First-principles data

We ran r2SCAN+rVV10 on one Pt atom on free-standing graphene with a four-atom hole (one C and its three neighbours) whose 6 rim atoms each carry one H (at the transition state for passing through) and found that its shortest Pt-H distance is 2.02 Å.